Simulation summary

Q: What does r2SCAN+rVV10 give for ZrTaTe₄ (C2/m)?
A: The g(EF) is 0.46 per eV per atom.